Calculated properties

| formula | space group | functional | formation energy [eV per atom] |
|---|---|---|---|
| Ba$_{3}$La$_{2}$(CO$_{3}$)$_{5}$F$_{2}$ | C2/m | r2SCAN meta-GGA | -2.7 |